* low quartz (silicon dioxide), Ga$_\text{Si}$–Cu$_\text{i}$, spin-1/2 center with charge +1 and roughly C1 symmetry: PBEsol on HSE06 geometries integrated spin density summed over all Cu sites 0.61 electrons, integrated spin density summed over all Ga sites 0.00 electrons, integrated spin density summed over all O sites 0.39 electrons, integrated spin density summed over all Si sites 0.01 electrons